Simulation summary

| Crystal | Case | Theory | Remark | Result |
|---|---|---|---|---|
| OH-terminated amorphous SiO2 (4.1 OH nm⁻²) | band of the umbrella of CH3 bonded to Si (3 modes per cell) at the reacting site after the step O-H* + SiMe3Cl → O-SiMe3* + HCl, cell area 1.5 nm² | rev-vdW-DF2 | such values missed their lab check in r2SCAN+rVV10; one small patch, and a learned potential made the glass; the product may have lower forms | intensity-weighted harmonic frequency ΣI_iω_i/ΣI_i 1238 cm-1 |
| otherwise hydrogen-covered silicon (110) face | band of the Si-H stretch of SiH bonded to three Si (2 modes per cell) at the reacting site after the step Cl* + H* → HCl(g) (at two bonded surface atoms (Si-Cl and Ge-H)), cell area 1.3 nm² | r2SCAN+rVV10 | the product may have lower forms | intensity-weighted harmonic frequency ΣI_iω_i/ΣI_i 2141 cm-1; anharmonic frequency (Morse estimate) 2061 cm-1; harmonic wavenumber after deuteration (H → D) 1540 cm-1 |